DFT results

1. amorphous Al49La34Ba17 oxide: r2SCAN (remark: a learned potential made the glass) static relative permittivity 15.136
2. silicon calcium boron oxynitride glass (Ca/(Si+Ca+B) = 0.39, B/(Si+Ca+B) = 0.08, N/(N+O) = 0.43): r2SCAN (remark: a learned potential made the glass) static relative permittivity 10.062
3. Si<sub>0.77</sub>Zn<sub>0.23</sub>O<sub>1.77</sub> glass: r2SCAN (remark: a learned potential made the glass) static relative permittivity 5.115
4. Sn<sub>0.62</sub>Zn<sub>0.24</sub>Hf<sub>0.14</sub>O<sub>1.76</sub> glass: r2SCAN (remark: a learned potential made the glass) static relative permittivity 16.862
5. silicon magnesium boron oxynitride glass (Mg/(Si+Mg+B) = 0.32, B/(Si+Mg+B) = 0.18, N/(N+O) = 0.06): r2SCAN (remark: a learned potential made the glass) static relative permittivity 6.005
6. Hf<sub>0.47</sub>Si<sub>0.28</sub>Zr<sub>0.25</sub>O<sub>2</sub> glass: r2SCAN (remark: a learned potential made the glass) static relative permittivity 14.051
7. Ge<sub>0.19</sub>Sb<sub>0.25</sub>Se<sub>0.56</sub> glass: r2SCAN (remark: a learned potential made the glass) static relative permittivity 20.286
8. Al<sub>0.51</sub>La<sub>0.49</sub>O<sub>1.5</sub> glass: r2SCAN (remark: a learned potential made the glass) static relative permittivity 16.539
9. Ta<sub>0.76</sub>Ba<sub>0.15</sub>Ge<sub>0.09</sub>O<sub>2.23</sub> glass: r2SCAN (remark: a learned potential made the glass) static relative permittivity 16.655
10. Sn<sub>0.7</sub>Mg<sub>0.3</sub>O<sub>1.7</sub> glass: r2SCAN (remark: a learned potential made the glass) static relative permittivity 13.535
11. Si<sub>0.18</sub>As<sub>0.27</sub>Sb<sub>0.23</sub>Te<sub>0.32</sub> glass: r2SCAN (remark: a learned potential made the glass) static relative permittivity 23.880
12. amorphous Ge31As19Se50: r2SCAN (remark: a learned potential made the glass) static relative permittivity 12.986
13. Al<sub>0.85</sub>La<sub>0.1</sub>Ba<sub>0.05</sub>O<sub>1.48</sub> glass: r2SCAN (remark: a learned potential made the glass) static relative permittivity 9.781
14. amorphous Ge46Te54 oxide: r2SCAN (remark: a learned potential made the glass) static relative permittivity 12.828
15. Zr<sub>0.91</sub>Ta<sub>0.09</sub>O<sub>2.04</sub> glass: r2SCAN (remark: a learned potential made the glass) static relative permittivity 26.533
16. amorphous La54Al46 oxynitride with 28% N: r2SCAN (remark: a learned potential made the glass) static relative permittivity 20.201
17. La<sub>0.52</sub>Al<sub>0.21</sub>Lu<sub>0.16</sub>Sc<sub>0.11</sub>O<sub>1.5</sub> glass: r2SCAN (remark: a learned potential made the glass) static relative permittivity 20.340
18. amorphous Al54B26Si20 oxynitride with 5% N: r2SCAN (remark: a learned potential made the glass) static relative permittivity 6.128
19. Sn<sub>0.63</sub>Hf<sub>0.19</sub>Al<sub>0.1</sub>In<sub>0.08</sub>O<sub>1.91</sub> glass: r2SCAN (remark: a learned potential made the glass) static relative permittivity 15.240
20. Ta<sub>0.64</sub>Si<sub>0.19</sub>Te<sub>0.17</sub>O<sub>2.32</sub> glass: r2SCAN (remark: a learned potential made the glass) static relative permittivity 13.694
21. amorphous Zn74Al26 oxide: r2SCAN (remark: a learned potential made the glass) static relative permittivity 11.524
22. amorphous Si56Al37Zr7 oxynitride with 6% N: r2SCAN (remark: a learned potential made the glass) static relative permittivity 6.485
23. Si<sub>0.47</sub>Y<sub>0.21</sub>Al<sub>0.2</sub>Ge<sub>0.12</sub>O<sub>1.79</sub> glass: r2SCAN (remark: a learned potential made the glass) static relative permittivity 7.709
24. lanthanum aluminum oxynitride glass (Al/(La+Al) = 0.38, N/(N+O) = 0.14): r2SCAN (remark: a learned potential made the glass) static relative permittivity 21.942
25. Al<sub>0.3</sub>Ti<sub>0.24</sub>Si<sub>0.23</sub>Y<sub>0.23</sub>O<sub>1.73</sub> glass: r2SCAN (remark: a learned potential made the glass) static relative permittivity 12.526
26. Hf<sub>0.8</sub>Zr<sub>0.13</sub>Y<sub>0.07</sub>O<sub>1.96</sub> glass: r2SCAN (remark: a learned potential made the glass) static relative permittivity 18.901
27. amorphous Hf50Pb50 oxide: r2SCAN (remark: a learned potential made the glass) static relative permittivity 22.132
28. amorphous Hf73Ta20Al7 oxide: r2SCAN (remark: a learned potential made the glass) static relative permittivity 17.864
29. Al<sub>0.53</sub>B<sub>0.39</sub>P<sub>0.08</sub>O<sub>1.58</sub> glass: r2SCAN (remark: a learned potential made the glass) static relative permittivity 5.936
30. Ge<sub>0.29</sub>Te<sub>0.61</sub>Se<sub>0.1</sub> glass: r2SCAN (remark: a learned potential made the glass) static relative permittivity 20.232
31. amorphous Si81H19 at 2.269 g/cm³: r2SCAN (remark: a learned potential made the glass) static relative permittivity 14.828
32. La<sub>0.56</sub>Hf<sub>0.44</sub>O<sub>1.72</sub> glass: r2SCAN (remark: a learned potential made the glass) static relative permittivity 22.233